DFT results

Formula; Space group; Functional; Computed band gap [eV]
triclinic Zr4Co3RuSi4; No. 2; hybrid DFT (HSE06); 0.0